Computed values

Formula & Space group & System & Theory & Remark & IP [eV] \\
\hline
Hf2Pt2InSb & I-42d & (110) surface, 4.5 Å film & mBEEF & - & 4.23 \\
ordered GaSe$_{0.75}$S$_{0.25}$ & Cm, no. 8 & nanosheet, 1 monolayer & LDA & doubtful & 6.14 \\
MgPb2SnSe4 & C2/m & (010) surface, 10.4 Å film & PBEsol & - & 4.34 \\
BaSbAsO$_{6}$(11$\bar{2}$0) & P312, no. 149 & t$_{film}$ = 10.3 Å & HSE06 & - & 8.05 \\
MgSO4 & I41/amd & (110) surface, 9.3 Å film & r2SCAN & - & 8.31 \\
α-RuP4 & P21/c & (010) surface, 7.0 Å film & PBEsol & - & 5.22 \\
ordered Sb$_{2}$S$_{0.5}$Te$_{2.5}$ & Cm, no. 8 & nanosheet, number of layers: 2 & HLE17 & doubtful & 5.75 \\
In$_{3}$BiSb$_{2}$Te$_{9}$ & Cm, no. 8 & nanosheet, number of layers: 2 & BEEF-vdW & doubtful & 5.37 \\
HgCd$_{4}$SeTe$_{4}$(1 0 0) & Imm2, no. 44 & t$_{film}$ = 4.5 Å & PBEsol & - & 5.37 \\
Ge$_{2}$Si$_{10}$H$_{3}$ & - & nanosheet, chlorine replacing the outermost hydrogen & PBEsol & - & 5.59 \\
Te$_{2}$Se & R3m, no. 160 & nanosheet, 1 monolayer & r2SCAN+D4 & doubtful & 5.85 \\
GaInNAs(0 1 0) & Cm, no. 8 & t$_{film}$ = 5.5 Å & r2SCAN & - & 4.97 \\
ZrHfN$_{2}$O(1 0 0) & I4mm, no. 107 & t$_{film}$ = 6.0 Å & r2SCAN & - & 4.77 \\
BiAlNi$_{2}$Ti$_{2}$(1 1 0) & I$\bar{4}$2d, no. 122 & t$_{film}$ = 4.1 Å & r2SCAN & - & 4.03 \\
HfZrS3Se & C2/m & sheet, 2 layers & r2SCAN+rVV10 & - & 6.35 \\
ZnSrCl$_{4}$(0 0 1) & I4$_{1}$/a, no. 88 & t$_{film}$ = 7.1 Å & r2SCAN & - & 7.92 \\